First-principles data

At the GGA-PBEsol level, AgSn₂ [Fm3̄m] shows a cell volume per atom of 24.8 A^3/atom.